Computed values

| Compound | Symmetry | System | Functional | Remark | Result |
|---|---|---|---|---|---|
| free-standing (0001) film of 5 cation layers cut from layered hexagonal (P63/mmc) ZnO | - | Miller indices referred to a 3.4 × 3.4 × 4.4 Å cell, clean surface | r2SCAN+rVV10 | not checked against measurements | effective coordination number in cation layer 1 from the surface, averaged over both faces 3.75; effective coordination number in cation layer 2 from the surface, averaged over both faces 4.4; effective coordination number in cation layer 3 from the surface, averaged over both faces 4.5 |
| gaseous VF3⁺ | - | doublet, cation of: vanadium trifluoride | ωB97X-D3(BJ) | - | center–ligand internuclear distance R(V–F) 1.659 Å; F-V-F bond angle 116 deg |
| unsupported (-111) nanosheet comprising 2 cationic layers of m-Hf$_{0.5}$Zr$_{0.5}$O$_{2}$ (P21/c) | - | ordering: alternating Hf/Zr planes, surface substitution: O → 2 F, substitutions per face per cell: 4, cell area: 44 Å² | r2SCAN on r2SCAN+rVV10 geometries | not checked against measurements; it may have no barrier to the lower form; only metastable | E$_{surf}$ (mean of both faces, relative to the crystal and free HF and H2O at 0 K) -1.1 J/m²; energy measured from bulk monoclinic (P21/c) and reservoirs of free HF and H$_{2}$O at 0 K -731.4 meV per cation; reaction energy relative to the bare film per O replaced by 2 F, consuming HF and releasing H$_{2}$O (negative if favorable) -1.531 eV; magnitude of the vacuum-level offset between the two faces 0.55 eV |
| F adatom on a bare ZrN(100) slab | - | surface coverage 0.73 /nm² | r2SCAN+rVV10 | the program warned about an electronic state | q$_{ads}$ (Bader, net) -0.76 e; adsorption-induced work function change 0.40 eV; modulus of the adsorbate's Hirshfeld-projected spin magnetic moment 0.00 μB |
| Ge(001)-2x1:Cl | - | reaction H(g) + Cl* → HCl(g) (abstraction by a radical) at a surface Ge atom, periodic surface cell, 2.56 nm² | rev-vdW-DF2//r2SCAN+rVV10 | not checked against measurements | adsorption energy of the reactant before it reacts (negative values mean binding) -0.07 eV; reaction energy from separated reactants to separated products -1.12 eV; E(adsorbed products) − E(separated reactants), before desorption -1.38 eV; energy required to desorb the gaseous product 0.26 eV |
| amorphous In-Ga-Zn oxide (In:Ga:Zn = 1:3:2) | - | O atom (bonded to 1 In, 1 Ga and 1 Zn; 2.51 Å from the defect) at an O vacancy holding two H (charge 0; as two H on metals; the missing O was bonded to 2 In and 1 Ga; nearest metals In at 1.8 Å, Ga at 1.8 Å, In at 2.3 Å, Ga at 3.1 Å and Ga at 3.2 Å) | HSE06 on r2SCAN geometries | such values missed their lab check; a learned potential made the glass | electric quadrupole coupling constant C_Q of the O-17 nucleus 4.89 MHz |
| one Zr atom on suspended single-layer 1H-WS$_{2}$ with two vertically aligned S vacancies, one per face | - | adatom at its binding site | r2SCAN+rVV10 | - | Q$_{B}$(Zr) 1.30 e; atomic moment of zirconium by Hirshfeld analysis 0.00 μB; total spin moment of the cell 0 μB; shortest Zr–W distance d$_{min}$ 2.70 Å |
| amorphous InGaZnO4 (cooled at 3 K/ps) | - | Ga atom (neighbours O at 1.82, 1.87 and 1.88 Å; H at 1.53 Å; nearest metal Ga at 3.02 Å; 1.53 Å from the defect) at an O vacancy holding one H (charge -1; as H on metal; the missing O was bonded to 1 In and 2 Ga; nearest metals Ga at 1.6 Å, In at 1.6 Å, Ga at 2.2 Å, In at 3.1 Å and Ga at 3.6 Å) | r2SCAN | not checked against measurements; a learned potential made the glass; metals trap two of the electrons, and in HSE06 such forms are almost never as stable as charge +1; without the cell's charged background, about 0.2 eV higher per unit of positive charge; with the core hole its sign may differ | Ga 1s XPS binding energy shift (initial-state approximation) referenced to the mean of all Ga sites in the defect-free film -0.41 eV; initial-state Ga 1s core-level shift (CLS) from the same atom's binding energy in the pristine structure -0.44 eV |
| amorphous HfO$_{2}$ sandwiched between two Pt(111) electrodes | - | O atom (bonded to 3 Hf at 2.09 to 2.19 Å and 1 Pt at 2.14 Å; 1.9 Å into the amorphous HfO2 from the electrode's outer plane) in a stack | LAK ΔSCF on r2SCAN geometries | atoms' shifts narrowly missed their lab check; one small model of the interface; the stack has a lower, rebuilt form; the oxide's binding energies are probably too high | BE(O 1s) from the Fermi level after calibration against a single measured line 529.61 eV |
| BaTiO$_{3}$ (barium metatitanate) | P4mm | tetragonal perovskite structure, in shear on (010) along [100], other stresses relaxed | r2SCAN | in r2SCAN the structure is unstable, or nearly so, even before it's strained; past the peak, where the crystal may have given way | stored elastic energy under 23.2% shear deformation 310.1 meV/atom |
| gaseous CBr3I⁺ | - | doublet, rearranged, cation of: tribromoiodomethane | ωB97X-D3(BJ) | the ion is at best metastable | Hirshfeld charge q(C) -0.04 e; minimum Hirshfeld charge on a single Br atom 0.14 e; most positive Hirshfeld charge on a single Br atom 0.27 e; Hirshfeld charge q(I) 0.50 e; Hirshfeld atomic spin population of carbon 0.02; min. Hirshfeld spin on one Br atom 0.00 |
| Ca–Sc pair (neutral atoms, isolated) | - | collision: head-on, energy: CM frame, electronic state: lowest found | scalar-relativistic MP2 | not checked against measurements | distance of closest approach r$_{0}$ at E = 3000 eV 0.3167 Å |
| the gas-phase dissociation PO(OMe)2⁺ → P(OMe)2⁺ + O | - | - | ωB97M-V//ωB97X-D3(BJ) | not checked against measurements | ΔE of dissociation at 0 K 4.44 eV |
| oxygen vacancy near the a-HfO$_{2}$/a-InGaZn$_{4}$O$_{7}$ interface | - | 3.1 Å deep in the a-HfO$_{2}$ layer measured from interface 2, bonded to 3 Hf and 1 Zn | HISS | one site in one model; one charge is only metastable; a nearby site is lower; a lower state of another sort isn't counted; not converged with the cell's size; a lower structure may be missing; the same calculation in HSE06 missed its lab check | thermodynamic transition level ε(+2/+1) relative to the valence band maximum of amorphous InGaZn$_{4}$O$_{7}$ 4.54 eV; thermodynamic transition level ε(+2/0) relative to the valence band maximum of amorphous InGaZn$_{4}$O$_{7}$ 4.39 eV |
| a-SiN:H with 20 at.% H (Si$_{44}$N$_{62}$H$_{26}$ model) | - | reaction Si-N + NH3 → Si-NH2 + H-N of one molecule with one Si-N bond, bond selected as typical, Si–N distance 1.72 Å, first shell of 4 N for the attacked Si and 3 Si for the leaving N, Si–N–Si angles involving the bond 123°, 147° | r2SCAN+rVV10 | barely checked against measurements; the glass is a bond-switching model; other bonds change too; probably about 0.2 eV too low, to judge by coupled cluster on molecules; the attacked bond doesn't fully break | E(TS) − E(free molecule) − E(empty glass) 3.85 eV; activation energy relative to the molecule's lowest-energy state next to the bond 4.10 eV |
| gas-phase dissociation Et2S → CH3CH2SCH2 + CH3 | - | parent molecule: diethyl sulfide | r2SCAN-D4//ωB97X-D3(BJ) | not checked against measurements | ΔE$_{diss}$(0 K) 3.07 eV |